Simulation summary

| compound | space group | theory | result |
|---|---|---|---|
| CaAgScSe3 | P21/m | r²SCAN | mean Bader atomic volume of silver 18.8 Å^3; mean Bader atomic volume of calcium 14.4 Å^3; mean Bader atomic volume of scandium 10.9 Å^3; mean Bader atomic volume of selenium 31.3 Å^3 |
| Sr2ScPt3Ge4 | P-4m2 | r²SCAN | mean Bader atomic volume of strontium 18.1 Å^3; mean Bader atomic volume of scandium 11.8 Å^3; mean Bader atomic volume of platinum 26.0 Å^3; mean Bader atomic volume of germanium 19.8 Å^3 |
| V2RhPt5 | Pbam | r²SCAN | mean Bader atomic volume of vanadium 9.2 Å^3; mean Bader atomic volume of rhodium 14.5 Å^3; mean Bader atomic volume of platinum 16.7 Å^3 |
| YCu6O8Cl | Fm-3m | r²SCAN | mean Bader atomic volume of yttrium 11.1 Å^3; mean Bader atomic volume of copper 10.5 Å^3; mean Bader atomic volume of chlorine 28.8 Å^3; mean Bader atomic volume of oxygen 11.2 Å^3 |
| Ba6Ag2Al | Fmmm | r2SCAN+rVV10 | mean Bader atomic volume of barium 42.1 Å^3; mean Bader atomic volume of silver 44.7 Å^3; mean Bader atomic volume of aluminum 49.0 Å^3 |
| Y5Ge2Sb | I4/mcm | r²SCAN | mean Bader atomic volume of yttrium 19.3 Å^3; mean Bader atomic volume of germanium 32.9 Å^3; mean Bader atomic volume of antimony 44.3 Å^3 |
| ZrNiZnAl | F-43m | r²SCAN | mean Bader atomic volume of zirconium 13.9 Å^3; mean Bader atomic volume of nickel 17.9 Å^3; mean Bader atomic volume of zinc 17.0 Å^3; mean Bader atomic volume of aluminum 11.3 Å^3 |
| RbLiBe2Cl6 | R-3 | r2SCAN+rVV10 | mean Bader atomic volume of rubidium 28.6 Å^3; mean Bader atomic volume of lithium 3.7 Å^3; mean Bader atomic volume of beryllium 2.1 Å^3; mean Bader atomic volume of chlorine 36.0 Å^3 |